Simulation summary

Formula	Symmetry	System	Functional	Remark	ΔEf [eV]
YIn7	Fm-3m	neutral O interstitial, 32-atom cell, Y-rich	r2SCAN+D3(BJ)	doubtful: it includes the strain energy of another functional's geometry	-2.87